{"formula": "Cm2Br5", "sg": "P21/m", "xc": "r2SCAN+rVV10 shifted to the HSE06 gap", "refractive index n for 589 nm light polarised at 34° to the c axis": 2.19, "RI at 589 nm (vibration direction 34° from a)": 2.19, "index of refraction for b-polarized light (589 nm)": 2.85}
{"formula": "TiZr2Te4", "sg": "C2/m", "xc": "r2SCAN+rVV10", "elastic modulus c46 [GPa]": 15.2}
{"formula": "AlPd2Ti2Sb", "sg": "I-42d", "xc": "r2SCAN shifted to the HSE06 gap", "calculated energy difference ΔE (absorption onset minus band gap) [eV]": 0.21, "direct-transition absorption onset at α = 10 × 10⁴ cm⁻¹ [eV]": 1.45, "linear absorption coefficient (direct transitions, 589 nm) [per μm]": 78, "ideal PCE at 0.5 μm absorber thickness (direct transitions only) [%]": 23.8}
{"formula": "ordered ZrPdCuIn0.5Ga0.5", "sg": "P-4m2", "xc": "r²SCAN", "worst-axis resistivity scaling figure of merit ρ0 × λ [×10⁻¹⁶ Ω m²]": 20.4}
{"formula": "CuBaAs2O7", "sg": "P2_1/c", "xc": "r2SCAN+U", "average Ba Bader charge [e]": 1.70, "average Cu Bader charge [e]": 1.28, "average As Bader charge [e]": 2.82, "average O Bader charge [e]": -1.23}
{"formula": "Pt2Rh2W", "sg": "C2/m", "xc": "r²SCAN", "interband part of Im ε(ω) at a photon energy of 0.5 eV": 134, "interband part of Im ε(ω) at a photon energy of 0.75 eV": 84, "interband part of Im ε(ω) at a photon energy of 1 eV": 55, "interband part of Im ε(ω) at a photon energy of 1.25 eV": 41, "interband part of Im ε(ω) at a photon energy of 1.5 eV": 39, "interband part of Im ε(ω) at a photon energy of 2 eV": 43}
{"formula": "Zn4LaSr", "sg": "P6/mmm", "xc": "r²SCAN", "V/N [Å3/atom]": 23.9}
{"formula": "SnTl3Li4", "sg": "I4/mmm", "xc": "r²SCAN", "heat of formation [eV atom⁻¹]": -0.27}
{"formula": "ZrMnNiAl5", "sg": "I4mm", "xc": "r²SCAN", "ħω_p (intraband, unscreened) [eV]": 3.34, "lowest unscreened intraband plasma energy over electric-field directions [eV]": 2.50, "lowest plasmon energy [eV]": 17.02, "opaque-surface solar absorptance α_sol [%]": 45, "daylight transmission at 10 nm thickness [%]": 22, "width of the hyperbolic region [eV]": 0.00}
{"formula": "NpNaKO3", "sg": "P2_1/m", "xc": "r2SCAN shifted to the HSE06 gap", "RI at 589 nm (vibration direction 33° from a)": 1.77, "refractive index n for 589 nm light polarised at 31° to the c axis": 1.94, "index of refraction for b-polarized light (589 nm)": 1.99}
{"formula": "C17H17N3O", "sg": "P2_1", "xc": "r2SCAN+rVV10", "energy separation between the two highest valence bands [eV]": 0.00}
{"formula": "BaSnB2O6", "sg": "R-3", "xc": "r2SCAN with spin–orbit coupling", "SOC-induced valence-band spin splitting [meV]": 0.00, "coefficient α of the SOC-induced valence-band spin splitting [eV Å]": 0.00, "conduction-band spin splitting Δc [meV]": 0.00, "k-linear conduction-band spin-splitting coefficient [eV Å]": 0.00}